First-principles data

Task: estimate the DFT-PBEsol result for Ti replacing Sc (Ti<sub>Sc</sub>) in tetragonal ScZrRuGa [P4mm, no. 99] (1 in 8).
Answer: electronic DOS in a window of about ±0.4 eV centered on the Fermi energy 0.457 states/eV per atom

Q: What does AM05 give for Rh3NiAl6 [P3m1]?
A: The electronic DOS in a window of about ±0.4 eV centered on the Fermi energy is 0.471 states/eV per atom.

Task: estimate the SOGGA11 result for As substituting for N in Hf6InN [R-3] (1 in 4).
Answer: electronic DOS in a window of about ±0.4 eV centered on the Fermi energy 0.872 states/eV per atom

Task: estimate the DFT-PBEsol result for a neutral V vacancy (next to 8 Ru and 6 V) in V5Ru6Si [Cmmm] (36-atom cell).
Answer: electronic DOS in a window of about ±0.4 eV centered on the Fermi energy 0.912 states/eV per atom

Q: What does DFT-r2SCAN give for Zn replacing Si (Zn<sub>Si</sub>) in orthorhombic HfWSi [Pnma, no. 62] (1 in 8)?
A: The electronic DOS in a window of about ±0.4 eV centered on the Fermi energy is 0.301 states/eV per atom.

Q: What does DFT-PBEsol give for Co2NiCu [I-4m2]?
A: The electronic DOS in a window of about ±0.4 eV centered on the Fermi energy is 1.142 states/eV per atom, the spin polarisation near the Fermi level is -67.04 % and the max. atomic spin moment m<sub>s</sub> is 1.706 μ_B.

Q: What does HISS give for tetragonal LaRhSn<sub>5</sub> [P4/mmm, no. 123]?
A: The electronic DOS in a window of about ±0.4 eV centered on the Fermi energy is 0.378 states/eV per atom.

Task: estimate the DFT-PBEsol result for tetragonal W<sub>3</sub>Mo [I4/mmm, no. 139].
Answer: electronic DOS in a window of about ±0.4 eV centered on the Fermi energy 0.530 states/eV per atom

Q: What does DFT-PBEsol give for Zr replacing Ta (Zr<sub>Ta</sub>) in orthorhombic TaNb<sub>2</sub>Ru<sub>5</sub> [Pbam, no. 55] (1 in 4)?
A: The electronic DOS in a window of about ±0.4 eV centered on the Fermi energy is 0.618 states/eV per atom.

Q: What does OFR2 give for Ta replacing Hf (Ta<sub>Hf</sub>) (12-fold site) in trigonal Hf<sub>6</sub>VAs<sub>2</sub> [P31m, no. 157] (1 in 18)?
A: The electronic DOS in a window of about ±0.4 eV centered on the Fermi energy is 0.746 states/eV per atom.

Q: What does DFT-PBEsol give for the neutral Cu vacancy (V<sub>Cu</sub>) in rhombohedral Cu<sub>2</sub>Cr<sub>3</sub>SbS<sub>8</sub> [R-3m, no. 166] (28-atom cell)?
A: The electronic DOS in a window of about ±0.4 eV centered on the Fermi energy is 0.439 states/eV per atom, the spin polarisation near the Fermi level is 56.24 %, the total spin magnetic moment of the cell is 14.99 μ_B and the max. atomic spin moment m<sub>s</sub> is 2.488 μ_B.

Q: What does r2SCAN+SOC give for YCd15Se16 [Im-3m]?
A: The electronic DOS in a window of about ±0.4 eV centered on the Fermi energy is 0.065 states/eV per atom.